Simulation summary

LAK on r²SCAN geometries run on low-density a-InGaZnO₄ (ρ = 5.53 g/cm³), O atom (bonded to 1 In, 1 Ga and 2 Zn; 3.64 Å from the defect) at interstitial H (charge -1; as a hydroxyl; nearest metals Zn at 2.6 Å, In at 2.8 Å, Ga at 2.9 Å, Ga at 2.9 Å and In at 3.1 Å) (remark: such values missed their lab check; a learned potential made the glass; it may ionize in a larger cell; metals trap two of the electrons, and in HSE06 such forms are almost never as stable as charge +1) finished: quadrupole coupling C_Q of ¹⁷O = -3.18 MHz